Task: estimate the r²SCAN result for RbZnPO4 (P21).
Answer: hole effective mass along [010] 1.6 m_e and effective mass of holes at 2° to the bc-plane normal 49 m_e

Task: estimate the r²SCAN result for Mo3NdCs3O12 (Pnma).
Answer: hole effective mass along [010] 7.1 m_e and effective hole mass parallel to a 25 m_e

Q: What does r²SCAN give for magnesium metagermanate (Pbca)?
A: The effective hole mass parallel to a is 6.2 m_e, the hole effective mass along [010] is 21 m_e and the m_h* (∥ c) is 28 m_e.

Q: What does r²SCAN give for TiCaTeO6 (P-31c)?
A: The m_h (∥ ab) is 6.8 m_e and the m_h* (∥ c) is 9.8 m_e.

Task: estimate the r²SCAN result for UGd2Se5 (Pnma).
Answer: hole effective mass along [010] 0.76 m_e and m_h* (∥ c) 4.8 m_e

Task: estimate the r²SCAN result for CaAl2S4 (Fddd).
Answer: m_h* (∥ c) 0.50 m_e, hole effective mass along [010] 1.6 m_e and effective hole mass parallel to a 2.3 m_e

Task: estimate the r2SCAN+rVV10 result for Rb3Y2NpSe6 (C2/m).
Answer: effective hole mass parallel to a 2.8 m_e and hole effective mass along [010] 29 m_e

Task: estimate the r²SCAN result for InScTl2O6 (R3).
Answer: m_h (∥ ab) 2.8 m_e and m_h* (∥ c) 6.4 m_e

Task: estimate the r2SCAN+rVV10 result for Fr5PaO5 (C2/m).
Answer: hole effective mass at 25° from the c* axis 0.87 m_e, effective hole mass m_h parallel to [10−1] 6.9 m_e and hole effective mass along [010] 7.7 m_e

Task: estimate the r2SCAN+U result for ZnNiSnF6 (P312).
Answer: m_h (∥ ab) 1.7 m_e and m_h* (∥ c) 1.5 m_e

Task: estimate the r2SCAN+rVV10 result for CrTlP2Se7 (C2).
Answer: m_h* at 4° from [101] 1.1 m_e, hole effective mass along [010] 4.2 m_e and m_h* at 14° from [10−1] 5.6 m_e

Task: estimate the r2SCAN+rVV10 result for diindium pentatelluride(II) (C2/c).
Answer: hole effective mass along [010] 0.32 m_e, m_h* at 3° from [10−1] 1.0 m_e and effective mass of holes at 23° to the bc-plane normal 1.2 m_e